DFT results

Ti₇TeO₁₆ [P1, #1] by r2SCAN meta-GGA -> formation energy -2.99 eV/atom
MgNiTe [F-43m, #216] by HSE06 hybrid DFT -> theoretical band gap 0.00 eV
bismuth platinate pyrochlore by an optimally tuned hybrid with spin-orbit coupling -> theoretical band gap 1.62 eV
CsPaAs₂ [R-3m, #166] by r2SCAN+rVV10 -> volume 32.8 Å³/atom